First-principles data

r2SCAN run on Ga8Gd7LaO24 in Cm (remark: the magnetic order is undecided) finished: net magnetization = 0.2 μB/atom
r2SCAN run on Fe4Si2Tm in Pnnm (remark: 4f moments left out; the magnetic order is undecided) finished: net magnetization = 1.3 μB/atom
r2SCAN run on LaMg2 in P6_3/mmc finished: net magnetization = 0.0 μB/atom
r2SCAN+U+rVV10 run on Cu7RuV8O32 in P1 (remark: the magnetic order is undecided) finished: net magnetization = 0.1 μB/atom
r2SCAN run on Ni3Sr in R-3m finished: net magnetization = 0.3 μB/atom
r2SCAN run on ScZrC2 in R-3m finished: net magnetization = 0.0 μB/atom
r2SCAN+rVV10 run on Pb4Sb2Te2S5 in R-3m finished: net magnetization = 0.0 μB/atom
r2SCAN run on Mn5Co6Al in Cmmm finished: net magnetization = 1.7 μB/atom
revTPSS run on InPd7 in I4/mmm finished: net magnetization = 0.0 μB/atom
r2SCAN run on Pt8Ge in I4/mmm finished: net magnetization = 0.0 μB/atom
r2SCAN run on MnAu12Zn3 in P-6m2 finished: net magnetization = 0.0 μB/atom
r2SCAN run on NPTi3 in Cmcm finished: net magnetization = 0.0 μB/atom
HSE06 run on La12In20O47Se in P1 finished: net magnetization = 0.0 μB/atom
r2SCAN run on GaGe3Ni2 in P-4m2 finished: net magnetization = 0.0 μB/atom
r2SCAN run on CNTa4 in C2/m finished: net magnetization = 0.0 μB/atom
r2SCAN+rVV10 run on Pd4H3 in R-3m finished: net magnetization = 0.0 μB/atom
r2SCAN+rVV10 run on CsO6UV in P2_1/c finished: net magnetization = 0.0 μB/atom
r2SCAN+rVV10 run on KBi5Nb4O18 in Cm finished: net magnetization = 0.0 μB/atom
r2SCAN+rVV10 run on GeSe4Sr2 in P2_1/m finished: net magnetization = 0.0 μB/atom
r2SCAN+rVV10 run on Al3La2Ni7 in P2/m finished: net magnetization = 0.0 μB/atom
HSE06 run on La2B4O9 in P-1 finished: net magnetization = 0.0 μB/atom
r2SCAN run on B2Ga2H2O18P4Rb2 in P1 finished: net magnetization = 0.0 μB/atom
PBEsol run on Ba15Hf16O48Pd in Imm2 finished: net magnetization = 0.0 μB/atom
r2SCAN+rVV10 run on orthorhombic PSi finished: net magnetization = 0.0 μB/atom